DFT results

formula  space group  case  functional  remark  result
SnGdO  P4/nmm  neutral missing O atom (VO), 24 atoms/cell  HSE06 hybrid DFT  -  spin polarization P close to the Fermi level 14.37 %; max. atomic spin moment ms 6.973 μB
SnCu8 (001)  I4/mmm  7.4 Å slab  HISS  doubtful: the k-mesh, or the interpolation on it, may be too coarse  work function φ 4.5 eV
TiSe (110)  Pnma  4.5 Å slab  DFT (PBEsol)  -  electron affinity (EA) 4.1 eV
In3GaN2As2  Cm  (010) surface, 5.7 Å film  PET-OMAD-S+D3(BJ) (machine-learned potential)  -  E_surf 1.1 J m⁻²
Ni2Ge  P63/mmc  Ta substituting for Ge, 8.33% Ta  HSE06 hybrid DFT  -  density of states within about 0.4 eV of the Fermi energy 0.368 states/eV per atom
Hf3GeO8  I-42m  Lu-for-Hf substitution (LuHf) (8-fold site), 1/12 substitution  HSE12s  -  calculated largest eigenvalue gap in the neighborhood of the Fermi level 6.336 eV; calculated E_gap (HOMO-LUMO) 0.000 eV; net spin magnetisation per cell 1 μB; max. atomic spin moment ms 0.149 μB
Al3Ga4MgBa2  P-4m2  neutral missing Ba atom (VBa), 30-atom supercell, referenced to the pure elements  DFT (PBEsol)  -  E_f 3.4 eV
RuO2  P42/mnm  Zr substituting for Ru, 12.5% Zr  HSE06 hybrid DFT  -  density of states within about 0.4 eV of the Fermi energy 0.236 states/eV per atom
tavorite LiFeSO4F  P-1  Te substituting for S, 1 in 4  DFT (PBEsol)  doubtful  net spin magnetisation per cell 0.391 μB; max. atomic spin moment ms 3.548 μB
W4TaZr  P6_3mc  -  PET-OMat-S (machine-learned potential)  -  arithmetic mean of the Voigt and Reuss shear moduli 69.11 GPa; Hill Young's modulus EH 187.4 GPa; maximum phonon frequency at Γ (simulation cell) 268.6 cm⁻¹; energy of mixing ΔE_mix (reference states: TaW2 and ZrW2, both in space group P63/mmc) -2.165 meV/atom; isotropic Poisson ratio (VRH) 0.356; longitudinal sound velocity vl (polycrystalline) 4.483 km s⁻¹
CuMg2Ca2 (11-20)  R-3m  10.4 Å slab  HISS  -  calculated E_gap 0.0 eV
Hg3ZnSSeTe2  Fmm2  -  HSE06 hybrid DFT  doubtful: it includes the strain energy of another functional's geometry  energy of mixing ΔE_mix (reference states: Zn4SSeTe2 and Hg4SSeTe2, both in space group P-4m2) 4.035 meV/atom
Mg2CdHgSe4  Cm  -  MACE-MPA-0 (machine-learned potential)  -  arithmetic mean of the Voigt and Reuss shear moduli 15.30 GPa; Hill Young's modulus EH 40.88 GPa; maximum phonon frequency at Γ (simulation cell) 261.6 cm⁻¹; energy of mixing ΔE_mix (reference states: MgCdSe2 and MgHgSe2, both in space group Cm) -0.638 meV/atom; isotropic Poisson ratio (VRH) 0.336; longitudinal sound velocity vl (polycrystalline) 3.562 km s⁻¹
AlZn4Pd3La2  P-4m2  -  BEEF-vdW  -  density of states within about 0.4 eV of the Fermi energy 0.572 states/eV per atom
V3C (010)  Cmcm  12.6 Å slab  optB88-vdW  -  density of states within about 0.2 eV of the Fermi energy 0.860 states/eV per atom
CuPd9Zr2  P4/mmm  Ti-for-Zr substitution (TiZr), 1/4 substitution  r2SCAN meta-GGA  -  density of states within about 0.4 eV of the Fermi energy 0.612 states/eV per atom
Al2BeSiN4  I-42m  Pb-for-Al substitution (PbAl), 1/16 substitution  LAK  doubtful: it includes the strain energy of another functional's geometry  substitution energy E_sub 8.2 eV
TiZr3SeTe7  P3m1  Bi-for-Te substitution (BiTe) (site 6 of 7), 1/21 substitution  MS0  -  density of states within about 0.4 eV of the Fermi energy 0.392 states/eV per atom
Fe5Ir  Cmmm  (100) surface, 6.1 Å film  HISS  -  work function φ 4.7 eV
La4N2O  R-3m  -  MACE-MPA-0 (machine-learned potential)  -  C11 144.2 GPa; C12 54.37 GPa; C13 41.28 GPa; C33 114.7 GPa; C44 -7.66 GPa
In6Cu3Co (11-20)  P3m1  6.7 Å slab  HSE06 hybrid DFT  doubtful: it includes the strain energy of another functional's geometry  E_surf 0.8 J m⁻²
GaTa4GeC2  P-6m2  -  SOGGA  -  density of states within about 0.2 eV of the Fermi energy 0.362 states/eV per atom
O1-NiO2  P-3m1  Zn substituting for Ni, 16.7% Zn  r2SCAN+D3(BJ)  doubtful  c 4.347 Å
GaAlN2  Pca21  (100) surface, 13.6 Å film  r2SCAN meta-GGA  -  electron affinity (EA) 3.2 eV